Simulation summary

With DFT-PBEsol, we obtain for ordered In0.5Ga0.5As0.25Sb0.75 (space group Amm2, orthorhombic) a bulk elastic modulus of 49 GPa.